Computed values

Compound; Space group; System; Functional; Remark; Result
Ga3In2Na5O10; P-1, triclinic; -; r²SCAN+rVV10; -; bulk modulus B 126 GPa
Sb2SeS2; R-3m, rhombohedral; -; r²SCAN+rVV10; -; net magnetization 0.00 Bohr magnetons per atom
KB4O6; R-3; -; r2SCAN; -; "G 33 GPa; Young's modulus E 82 GPa"
Ta3B2C2; P63/mmc; -; r2SCAN; -; calculated band gap Eg 0.00 eV
RuW3Hf2; R-3m, rhombohedral; (10-17) surface; r2SCAN; -; surface energy σ 3.12 J/m2
Ca4Bi4UO13; P4/m; -; r²SCAN+rVV10; -; "G 11 GPa; Young's modulus E 31 GPa"
VCr2InK2S8; C2/m, monoclinic; -; r2SCAN; the magnetic order is undecided; "largest local moment 2.76 Bohr magnetons; volume magnetization μ0M 0.21 T; abs((N_↑ − N_↓)/(N_↑ + N_↓)) at EF 98 %; FM stabilisation energy against the most favourable competing order 0.0 meV per magnetic atom"
Mn3Si; I-4, tetragonal; -; r2SCAN; -; net magnetization 0.00 Bohr magnetons per atom